Simulation summary

Within HSE06@PBE, a sheet of SnBiSbTe4 (-1.5% biaxial strain in its plane) (remark: doubtful: the step to a band edge, which was taken from another method's bands, may not hold here) is found to have a theoretical electronic band gap of 0.90 eV.
Within hybrid DFT (HSE06), SrTiO2Se [Pmm2] (at 5 GPa) is found to have a theoretical electronic band gap of 2.26 eV.
BiSb$_{3}$Se$_{3}$Te$_{3}$ [#160] (+2.4% (001) biaxial strain, out-of-plane dimension fixed) was studied in hybrid DFT (HSE06), where its theoretical electronic band gap equals 0.33 eV.
Within PBE0@PBE, Al$_{3}$InP$_{2}$As$_{2}$ [#25] is found to have a theoretical electronic band gap of 2.43 eV.
TaLaBa$_{2}$O$_{6}$ [#148] ((0001) biaxial strain, ε = +1%) was studied in HSE06@PBE, where its theoretical electronic band gap equals 5.23 eV.
Within DFT (PBEsol), ZnP4 [P21/c] (on the lattice of CdP4) is found to have a theoretical electronic band gap of 0.31 eV.
MgCa$_{3}$LiB$_{3}$N$_{6}$ [#166] ((0001) biaxial strain, ε = +1.2%) was studied in DFT (PBEsol), where its theoretical electronic band gap equals 2.02 eV.
Within r²SCAN+rVV10, MoIrCoNi [Pmmm] is found to have a theoretical electronic band gap of 0.00 eV.
Within HSEsol, MgPbSSe [#6] (at 2 gigapascals) is found to have a theoretical electronic band gap of 0.00 eV.
Within DFT (r2SCAN), Ga$_{2}$ScYN$_{4}$ [#8] (with the lattice vectors of YScAl$_{2}$N$_{4}$) is found to have a theoretical electronic band gap of 1.69 eV.
Within rev-vdW-DF2, B3N2P [P63/mmc] is found to have a theoretical electronic band gap of 0.00 eV.
PtCdH$_{6}$ [#148] was studied in HSE06@PBE, where its theoretical electronic band gap equals 1.69 eV.